r²SCAN run on Pd atom at the [1-210]-axis symmetric tilt grain boundary on the (10-12) plane of hcp Ru, substitutional at a Ru site 3.4 Å from the GB plane, one solute per 0.69 nm² (remark: this method missed its lab check) finished: segregation energy from a substitutional site in bulk Ru (negative if bound) = -0.11 eV
RPBE run on S substituting for Sc at the coincidence interface of Al3Sc(111) with Ti(0001), one solute atom per 0.87 nm², matched at 1:4 surface cells, rotated by 0°, Ti strained by -1.6% and -1.6% (remark: not checked against measurements; an idealized interface, with no sites tried inside the Ti) finished: segregation energy from a substitutional site in bulk Al3Sc (negative if bound) (most stable site) = -2.31 eV
r²SCAN run on alpha-quartz silica, carbon at an interstitial site (remark: the spin is unsure; a lower state may be missing) finished: unpaired electrons (charge +4) = 0.0, unpaired electrons (charge +2) = 0.0, unpaired electrons (charge 0) = 0.0, unpaired electrons (charge -1) = 1, unpaired electrons (charge -2) = 0.0, local moment on the C atom (charge -1, in its PAW sphere) = 0.31 μB
dielectric-dependent r2SCAN hybrid on r2SCAN geometries run on GaAs (F-43m), Cr on Ga's site at the As core of the 30° Shockley partial, Burgers vector 1/6⟨112⟩, line along ⟨110⟩, glide plane (111), core structure: glide set, with its core atoms paired along the line, one defect per 16.0 Å of line (remark: the same calculation in r2SCAN missed its lab check in Si; includes the potential of a charged line, which depends on the cell) finished: binding energy to the dislocation (positive if they attract, charge -1) = 1.13 eV
ωB97X-D3(BJ) run on gaseous SbBr⁻, doublet, anion of: antimony monobromide finished: zero-point energy = 0.013 eV, harmonic wavenumber = 215 cm-1
PBEsol at r2SCAN's lattice run on diamond cubic Si (Fd-3m), C on Si's site next to interstitial N, charge +1, Cs symmetry, local vibrational mode: the 2nd highest of 5 finished: harmonic wavenumber (64-site cell, one k-point) = 765 cm-1
r²SCAN run on monoclinic zirconia (P2₁/c), boron on the zirconium site, charge state -1, B relaxed off-center, resembling an interstitial–vacancy pair finished: distance from B to O (the 6th to 7th nearest O among the neighbors of B and of its starting site) = 3.33 Å, stretching force constant between B and O (the 6th to 7th nearest O among the neighbors of B and of its starting site) = -0.6 eV/Å²
transition-state theory on r2SCAN+rVV10 run on Mo(110) (clean surface), reaction Mo(NtBu)2(NMe2)2 → Mo(NtBu)(NMe2)2* + NtBu* (Mo(NtBu)2(NMe2)2 = bis(tert-butylimido)bis(dimethylamido)molybdenum) at a full inhibitor layer of aniline (bound by aniline → C6H6N* + ½ H2; 2.6 per nm²), 10 Pa gas pressure, 1.54 nm² cell (remark: not checked against measurements; from a constrained structure, not a true saddle; its electronic state is in doubt; with estimated vibrations) finished: log10 of the prefactor of the reaction from the adsorbed state in s⁻¹ (250 °C) = 9.5, log10 of the rate constant of the reaction from the adsorbed state in s⁻¹ (250 °C) = -59.9